ZnFeO(PO4) in Cc by r2SCAN+U => electrons per atom (filled shells, Zn 3d) 9.9, band centre from the valence band top (filled shells, Zn 3d) -4.90 eV, electrons per atom (filled shells, Fe 3d) 5.6, band centre from the valence band top (filled shells, Fe 3d) -5.78 eV, electrons per atom (filled shells, P 3p) 1.0, band centre from the valence band top (filled shells, P 3p) -5.80 eV
InBa₂O₃F in P4/nmm, #129 by DFT-r2SCAN => electrons per atom (filled shells, O 2p) 5.2, band centre from the valence band top (filled shells, O 2p) -1.55 eV, electrons per atom (filled shells, F 2p) 5.8, band centre from the valence band top (filled shells, F 2p) -4.00 eV
TaNi6Sn in P4/mmm by DFT-r2SCAN => electrons per atom (filled shells, Ta 5d) 4.1, band centre from the Fermi level (filled shells, Ta 5d) -3.89 eV, electrons per atom (filled shells, Ni 3d) 8.9, band centre from the Fermi level (filled shells, Ni 3d) -2.39 eV, electrons per atom (filled shells, Sn 5s) 1.4, band centre from the Fermi level (filled shells, Sn 5s) -8.96 eV
SrCaMn(PO4)2 in P-1 by r2SCAN+U => electrons per atom (filled shells, Mn 3d) 5.2, band centre from the valence band top (filled shells, Mn 3d) -2.10 eV, electrons per atom (filled shells, P 3p) 1.0, band centre from the valence band top (filled shells, P 3p) -5.74 eV, electrons per atom (filled shells, O 2p) 5.1, band centre from the valence band top (filled shells, O 2p) -3.49 eV
Al₃AgPd₂ in P4/mmm, #123 by DFT-r2SCAN => electrons per atom (filled shells, Pd 4d) 9.4, band centre from the Fermi level (filled shells, Pd 4d) -4.26 eV, electrons per atom (filled shells, Ag 4d) 9.7, band centre from the Fermi level (filled shells, Ag 4d) -6.19 eV, electrons per atom (filled shells, Al 3p) 2.3, band centre from the Fermi level (filled shells, Al 3p) -4.37 eV
NpTbPo₄ in Imm2, #44 by r2SCAN+rVV10 => electrons per atom (filled shells, Tb 5d) 2.0, band centre from the Fermi level (filled shells, Tb 5d) -2.17 eV, electrons per atom (filled shells, Np 6d) 2.2, band centre from the Fermi level (filled shells, Np 6d) -2.73 eV, electrons per atom (filled shells, Np 5f) 4.1, band centre from the Fermi level (filled shells, Np 5f) -0.73 eV
Cs4CaMg3F12 in R-3m by DFT-r2SCAN => electrons per atom (filled shells, Cs 5p) 5.9, band centre from the valence band top (filled shells, Cs 5p) -4.29 eV, electrons per atom (filled shells, F 2p) 5.8, band centre from the valence band top (filled shells, F 2p) -0.97 eV
ordered BiIn₀.₅Ga₀.₅O₃ in P2₁/c, #14 by DFT-r2SCAN => electrons per atom (filled shells, O 2p) 5.0, band centre from the valence band top (filled shells, O 2p) -2.67 eV
CoLi₂F₄ in C2/m, #12 by r2SCAN+U => electrons per atom (filled shells, Co 3d) 7.2, band centre from the valence band top (filled shells, Co 3d) -2.23 eV, electrons per atom (filled shells, F 2p) 5.8, band centre from the valence band top (filled shells, F 2p) -3.95 eV
RuCeAsO in P4/nmm, #129 by DFT-r2SCAN => electrons per atom (filled shells, Ce 5d) 1.5, band centre from the Fermi level (filled shells, Ce 5d) -4.46 eV, electrons per atom (filled shells, Ce 4f) 1.1, band centre from the Fermi level (filled shells, Ce 4f) -0.94 eV, electrons per atom (filled shells, Ru 4d) 7.5, band centre from the Fermi level (filled shells, Ru 4d) -2.44 eV
AuPdNiSc in I4̄m2, #119 by DFT-r2SCAN => electrons per atom (filled shells, Au 5d) 9.6, band centre from the Fermi level (filled shells, Au 5d) -5.03 eV
Ru₃La₁₁C₁₈ in R3̄, #148 by DFT-r2SCAN => electrons per atom (filled shells, C 2p) 3.0, band centre from the Fermi level (filled shells, C 2p) -5.07 eV
YbAcON in Pca21 by DFT-r2SCAN => electrons per atom (filled shells, Ac 5f) 0.3, band centre from the valence band top (filled shells, Ac 5f) -3.18 eV, electrons per atom (filled shells, O 2p) 4.8, band centre from the valence band top (filled shells, O 2p) -5.19 eV, electrons per atom (filled shells, N 2p) 3.9, band centre from the valence band top (filled shells, N 2p) -2.88 eV
Zr₃BrCl₇ in P3m1, #156 by r2SCAN+rVV10 => electrons per atom (filled shells, Zr 4d) 2.8, electrons per atom (filled shells, Br 4p) 5.1, band centre from the valence band top (filled shells, Br 4p) -4.40 eV, electrons per atom (filled shells, Cl 3p) 5.4, band centre from the valence band top (filled shells, Cl 3p) -4.33 eV
C12H12AuClF6N3P in P-1 by r2SCAN+rVV10 => electrons per atom (filled shells, C 2p) 2.7, band centre from the valence band top (filled shells, C 2p) -5.34 eV, electrons per atom (filled shells, P 3p) 0.8, band centre from the valence band top (filled shells, P 3p) -8.04 eV, electrons per atom (filled shells, Cl 3p) 5.5, band centre from the valence band top (filled shells, Cl 3p) -2.03 eV
RuTl₃Br₆ in P2₁/c, #14 by r2SCAN+rVV10 => electrons per atom (filled shells, Tl 6s) 1.9, band centre from the valence band top (filled shells, Tl 6s) -4.37 eV, electrons per atom (filled shells, Tl 6p) 0.9, electrons per atom (filled shells, Ru 4d) 6.8, band centre from the valence band top (filled shells, Ru 4d) -2.22 eV, electrons per atom (filled shells, Br 4p) 5.3
ZnAu₆ in R3̄m, #166 by DFT-r2SCAN => electrons per atom (filled shells, Au 5d) 9.8, band centre from the Fermi level (filled shells, Au 5d) -4.48 eV, electrons per atom (filled shells, Zn 3d) 10, band centre from the Fermi level (filled shells, Zn 3d) -7.76 eV
FeCuYRaO₅ in P4mm, #99 by r2SCAN+U => electrons per atom (filled shells, O 2p) 5.2, band centre from the valence band top (filled shells, O 2p) -2.49 eV
strontium hafnate (SrHfO₃) in Imma, #74 by DFT-r2SCAN => electrons per atom (filled shells, Hf 5d) 1.8, band centre from the valence band top (filled shells, Hf 5d) -2.72 eV, electrons per atom (filled shells, O 2p) 5.1, band centre from the valence band top (filled shells, O 2p) -1.67 eV
PdBaGe₃ in Cmcm, #63 by DFT-r2SCAN => electrons per atom (filled shells, Ge 4p) 2.9, band centre from the Fermi level (filled shells, Ge 4p) -3.18 eV
SnN7H16Se3 in P-1 by r2SCAN+rVV10 => electrons per atom (filled shells, H 1s) 0.5, band centre from the valence band top (filled shells, H 1s) -7.47 eV, electrons per atom (filled shells, Se 4p) 4.7, band centre from the valence band top (filled shells, Se 4p) -1.23 eV
Cu₂BaGe₂ in I4/mmm, #139 by DFT-r2SCAN => electrons per atom (filled shells, Ba 5p) 6.0, band centre from the Fermi level (filled shells, Ba 5p) -13.07 eV, electrons per atom (filled shells, Cu 3d) 9.7, band centre from the Fermi level (filled shells, Cu 3d) -3.10 eV, electrons per atom (filled shells, Ge 4s) 1.6, band centre from the Fermi level (filled shells, Ge 4s) -8.33 eV
Co2B2O5 in P-1 by r2SCAN+U => electrons per atom (filled shells, Co 3d) 7.2, band centre from the valence band top (filled shells, Co 3d) -2.51 eV, electrons per atom (filled shells, B 2p) 1.1, band centre from the valence band top (filled shells, B 2p) -5.81 eV, electrons per atom (filled shells, O 2p) 5.1, band centre from the valence band top (filled shells, O 2p) -4.08 eV
VMnFe6 in Pm-3 by DFT-r2SCAN => electrons per atom (filled shells, V 3d) 4.0, band centre from the Fermi level (filled shells, V 3d) -2.15 eV, electrons per atom (filled shells, Mn 3d) 5.7, band centre from the Fermi level (filled shells, Mn 3d) -3.24 eV, electrons per atom (filled shells, Fe 3d) 6.7, band centre from the Fermi level (filled shells, Fe 3d) -2.87 eV
Pu₂NiSrN₄ in Cmcm, #63 by DFT-r2SCAN => electrons per atom (filled shells, Ni 3d) 8.5, band centre from the Fermi level (filled shells, Ni 3d) -2.45 eV, electrons per atom (filled shells, Pu 6d) 1.8, band centre from the Fermi level (filled shells, Pu 6d) -3.44 eV, electrons per atom (filled shells, Pu 5f) 5.0, band centre from the Fermi level (filled shells, Pu 5f) -1.58 eV
V₃La₂Si₄ in P2₁/c, #14 by DFT-r2SCAN => electrons per atom (filled shells, Si 3p) 3.0, band centre from the Fermi level (filled shells, Si 3p) -2.73 eV
Np₂AcCs₂O₇ in P2₁, #4 by r2SCAN+U => electrons per atom (filled shells, Cs 5p) 5.9, band centre from the valence band top (filled shells, Cs 5p) -8.58 eV, electrons per atom (filled shells, Ac 6d) 1.0, band centre from the valence band top (filled shells, Ac 6d) -3.77 eV, electrons per atom (filled shells, Ac 5f) 0.4, band centre from the valence band top (filled shells, Ac 5f) -3.18 eV
GaAu₃Cu in P1̄, #2 by DFT-r2SCAN => electrons per atom (filled shells, Cu 3d) 9.8, band centre from the Fermi level (filled shells, Cu 3d) -2.72 eV, electrons per atom (filled shells, Au 5d) 9.7, band centre from the Fermi level (filled shells, Au 5d) -4.93 eV, electrons per atom (filled shells, Ga 4s) 1.4, band centre from the Fermi level (filled shells, Ga 4s) -7.18 eV
KHgI₃·H₂O in Pna2₁, #33 by r2SCAN+rVV10 => electrons per atom (filled shells, K 3p) 6.0, band centre from the valence band top (filled shells, K 3p) -12.55 eV, electrons per atom (filled shells, Hg 5d) 10, band centre from the valence band top (filled shells, Hg 5d) -6.10 eV, electrons per atom (filled shells, O 2p) 5.0, band centre from the valence band top (filled shells, O 2p) -4.86 eV
Sc4BS3 in Cmmm by DFT-r2SCAN => electrons per atom (filled shells, Sc 3d) 1.8, band centre from the Fermi level (filled shells, Sc 3d) -3.13 eV, electrons per atom (filled shells, B 2p) 2.8, band centre from the Fermi level (filled shells, B 2p) -1.39 eV, electrons per atom (filled shells, S 3p) 4.8, band centre from the Fermi level (filled shells, S 3p) -4.97 eV
Pb6CdTeO10 in C2221 by DFT-r2SCAN => electrons per atom (filled shells, Te 5s) 0.7, band centre from the valence band top (filled shells, Te 5s) -9.59 eV, electrons per atom (filled shells, Te 5p) 1.3, band centre from the valence band top (filled shells, Te 5p) -5.15 eV, electrons per atom (filled shells, O 2p) 5.0, band centre from the valence band top (filled shells, O 2p) -2.33 eV
MoSmBa₂O₆ in P1̄, #2 by r2SCAN+U => electrons per atom (filled shells, Ba 5p) 5.9, band centre from the valence band top (filled shells, Ba 5p) -12.36 eV, electrons per atom (filled shells, Sm 5d) 1.3, band centre from the valence band top (filled shells, Sm 5d) -3.81 eV, electrons per atom (filled shells, Mo 4d) 3.4, band centre from the valence band top (filled shells, Mo 4d) -4.78 eV